| Formula | Symmetry | Case | Method | Margin for making hydrogen at pH 7 by DD-RSH-CAM [eV] | Margin for making oxygen at pH 7 by DD-RSH-CAM [eV] | Limiting margin for splitting neutral water by DD-RSH-CAM [eV] |
|---|---|---|---|---|---|---|
| Lu$_{2}$Ti$_{2}$O$_{5}$Se$_{2}$(001) surface | I4/mmm | against: water | band alignment in DD-RSH-CAM (as a correction to r2SCAN) | -0.88 | 1.50 | -0.88 |